First-principles data

AlN (aluminium nitride), nickel replacing aluminum, 1 × 10²⁰ cm⁻³ defects in the -2 charge state, 1 unpaired electron each, excluding scattering by free carriers by HSE06 (partly with r²SCAN force constants) + T-matrix and Boltzmann transport (remark: the same calculation in r2SCAN missed its lab check on dopants that give free carriers; the defect's scattering is probably a little low; leaves out scattering by the defect's spin or reorientation; rough, as an atom is too loosely held to be harmonic) → mean phonon-defect scattering rate (2 THz) 3.7 ns⁻¹, mean phonon-defect scattering rate (3 THz) 6.0 ns⁻¹, mean phonon-defect scattering rate (4 THz) 50 ns⁻¹, mean phonon-defect scattering rate (6 THz) 86 ns⁻¹, mean phonon-defect scattering rate (8 THz) 130 ns⁻¹, mean phonon-defect scattering rate (12 THz) 150 ns⁻¹